Within HSE06@PBE, LuGaYN<sub>3</sub> (space group Imm2) (at 9 GPa) is found to have a calculated band-gap energy of 2.20 eV.
TiNb<sub>3</sub>C<sub>2</sub>N<sub>2</sub> (space group P3m1) (+1% biaxial strain in the (0001) plane) was studied in r²SCAN, where its volume equals 11.2 Å^3/atom.